Simulation summary

Task: estimate the detailed balance with unit sticking on rev-vdW-DF2 result for Al(dmap)Cl2 adsorbed on Al-terminated NiAl(100) (dmap: 1-dimethylamino-2-propoxide) (remark: this method missed its lab check on binding energies).
Answer: log10 of the desorption rate constant in s⁻¹ (200 °C) -8.7, log10 of the desorption rate constant in s⁻¹ (300 °C) -4.0 and log10 of the desorption rate constant in s⁻¹ (400 °C) -0.7

Q: What does RPBE//r2SCAN+rVV10 give for the reaction WF6 → WF5* + F* (dissociative adsorption) on unpassivated Re(0001) surface (1.05 nm² cell) (remark: not checked against measurements)?
A: The reaction energy (from the separated reactants to the product) is 0.38 eV and the reaction energy (from the separated reactants to the product, at the best site found) is 0.38 eV.

Q: What does PBEsol on HSE06 geometries give for Al on C's site next to Al on C's site in C (Fd-3m) (charge +1, spin 1/2, about Cs symmetry, nucleus: Al with 6 C at 1.86 to 2.30 Å and 1 Al at 2.19 Å, part of the defect, 1.94 Å from the atom with the most spin) (remark: the isotropic part lacks core polarization)?
A: The isotropic ²⁷Al hyperfine coupling a is -25.3 MHz and the axial ²⁷Al hyperfine coupling b (A∥ = a + 2b) is 11.7 MHz.

Task: estimate the r2SCAN+rVV10 result for the etch step CHF3(g) → CHF2 (on 1 S) + F (on 1 Zn) (CHF3 breaking its C-F bond) on bare ZnS(110) (zinc-blende phase) (1.22 nm² cell).
Answer: zero-point correction to the activation barrier (from the adsorbed state) -0.05 eV, zero-point correction to the transition-state energy (relative to the separated reactants) -0.03 eV, zero-point correction to the adsorption energy before reaction 0.02 eV and zero-point correction to the reaction energy (from the separated reactants to the product) -0.02 eV

Q: What does PBEsol ΔSCF on r2SCAN+rVV10 geometries give for an F atom (bonded to Si, and to Hf of the surface) of intact adsorbed SiMe3F on OH-terminated m-HfO₂(1̄11) (terminal OH: 2.3 nm⁻², bridging OH: 2.3 nm⁻²) (coverage 0.76 per nm²) (remark: not checked against measurements; at best metastable, as a reacted form is lower)?
A: The core-level F 1s binding-energy shift (relative to F bonded to Si in gaseous SiMe3F) is 0.26 eV.

Q: What does G0W0@ωB97X-D3(BJ)//ωB97X-D3(BJ) give for gaseous IrBr2 (name: iridium dibromide) (remark: not checked against measurements)?
A: The binding energy of occupied level 7 (counted from the highest, with levels of like energy grouped) is 11.7 eV, the binding energy of occupied level 8 (counted from the highest, with levels of like energy grouped) is 11.9 eV, the binding energy of occupied level 9 (counted from the highest, with levels of like energy grouped) is 12.4 eV, the binding energy of occupied level 10 (counted from the highest, with levels of like energy grouped) is 13.7 eV, the binding energy of occupied level 11 (counted from the highest, with levels of like energy grouped) is 14.3 eV and the binding energy of occupied level 12 (counted from the highest, with levels of like energy grouped) is 14.9 eV.

Task: estimate the LAK on r2SCAN geometries result for a Ga atom (bonded to 4 O at 1.82 to 1.90 Å) in In-Ga-Zn oxide (amorphous, 1:4:1 metal atomic ratio) (defect-free, quenched sample 5) (remark: such values missed their lab check; a learned potential made the glass).
Answer: quadrupole coupling C_Q of ⁷¹Ga -14.8 MHz

Q: What does transition-state theory with Eckart tunneling on ωB97M-V//ωB97X-D3(BJ) give for gas-phase ligand exchange between B(CH₂CH₃)₂(CH₃) and Zn(C₂H₅)₂ to form B(CH₂CH₃)₃ and Zn(C₂H₅)(CH₃) (remark: not checked against measurements)?
A: The log10 of the rate constant in cm³ molecule⁻¹ s⁻¹ (100 °C, high-pressure limit) is -19.4, the log10 of the rate constant in cm³ molecule⁻¹ s⁻¹ (200 °C, high-pressure limit) is -18.8, the log10 of the rate constant in cm³ molecule⁻¹ s⁻¹ (300 °C, high-pressure limit) is -18.4 and the log10 of the rate constant in cm³ molecule⁻¹ s⁻¹ (400 °C, high-pressure limit) is -18.1.

Task: estimate the r2SCAN-D4//ωB97X-D3(BJ) result for the gas-phase ligand exchange ScCp2Cl + Al(CH3)3 → Sc(CH3)CpCl + Al(CH3)2Cp (remark: not checked against measurements).
Answer: reaction enthalpy at 298 K 143.1 kJ/mol

Q: What does ωB97M-V/SMD//B3LYP-D4 give for the first intermediate in the aqueous cleavage of the Si-N bond of Si(OSiH3)2(NH2)-NHSiH3 (a cluster model of silicon oxynitride) by HF with HCl (3 further explicit waters, etchant at 1 mol/L, its parts already together, associative path; at this point: adduct)?
A: The Si-N Wiberg bond order (bond to the leaving group) is 0.80, the intrinsic atomic orbital charge on the central Si is 1.83 e, the intrinsic atomic orbital charge on the leaving N is -1.18 e and the Si-F Wiberg bond order (new bond) is 0.47.

Q: What does r²SCAN give for Ga-site Zn complexed with an interstitial F atom in wurtzite GaN (charge -1, Cs symmetry, local vibrational mode: the 6th highest of 6, mainly a stretch of Zn-F, in a phonon gap) (remark: its lab check passed, but had no case like this)?
A: The harmonic wavenumber is 406 cm-1.

Task: estimate the r²SCAN result for Ga-site Be complexed with As-site Te in zinc blende GaAs (F4̄3m) (charge 0, C3v symmetry, local vibrational mode: the highest of 2, 2-fold degenerate).
Answer: share of the mode's kinetic energy (on the defect's Be) 0.93, share of the mode's kinetic energy (on an As 2.27 Å from the defect's Be, the highest in share of 3 such) 0.02, share of the mode's kinetic energy (on an As 2.27 Å from the defect's Be, the 2nd highest in share of 3 such) 0.02 and share of the mode's kinetic energy (on an As 2.27 Å from the defect's Be, the 3rd highest in share of 3 such) 0.02

Task: estimate the rev-vdW-DF2 result for the reaction SiH3CH3* → CH3* + SiH3* on Ni/Si-terminated NiSi(111) precovered with 1.9 Me-amd per nm² (1.54 nm² cell, Me-amd: N,N'-dimethylacetamidinate) (remark: this method missed its lab check on clean surfaces' barriers; the layer rearranges into a higher form than its reference, and a lower one may exist; the barrier may be too high, as the path starts above the reactants' lowest state; the search may have missed a lower arrangement of the layer; only an estimate, as no saddle converged).
Answer: reverse activation barrier from the separately adsorbed products 2.43 eV

Task: estimate the HSE06-D3//r2SCAN+rVV10 result for hexafluoroacetylacetone (enol) adsorbed on fluorinated bixbyite Y2O3(111), with 3.1 bridging F per nm² (coverage 0.52 per nm², intact) (remark: not checked against measurements; at best metastable, as a reacted form is lower in r2SCAN+rVV10).
Answer: adsorption energy (negative if bound) -2.59 eV

Task: estimate the transition-state theory with Eckart tunneling on PW6B95-D3(BJ)//ωB97X-D3(BJ) result for the gas-phase reaction Mo(MeCp)(CO)(NO) + Si(OH)(OSiH3)3 → MoH(OSi(OSiH3)3)(MeCp)(CO)(NO) (second reactant: a molecular model of a lone silanol; surface modeled: silica) (remark: not checked against measurements; overstated, as the saddle lies below the reactants).
Answer: log10 of the rate constant in cm³ molecule⁻¹ s⁻¹ (100 °C, high-pressure limit) -13.1, log10 of the rate constant in cm³ molecule⁻¹ s⁻¹ (200 °C, high-pressure limit) -14.1, log10 of the rate constant in cm³ molecule⁻¹ s⁻¹ (300 °C, high-pressure limit) -14.7 and log10 of the rate constant in cm³ molecule⁻¹ s⁻¹ (400 °C, high-pressure limit) -15.1

Q: What does harmonic transition-state theory on optB88-vdW//rev-vdW-DF2 give for the reaction N2H4* → 2 NH2* on Mo(321) precovered with 3.6 N(CH3)2 per nm² (1.11 nm² cell) (remark: the same calculation in rev-vdW-DF2 missed its lab check on clean surfaces' barriers; any barrier to entering the layer is left out)?
A: The log10 of the reaction probability per collision from the gas (300 °C, if the layer doesn't block it) is 0.0.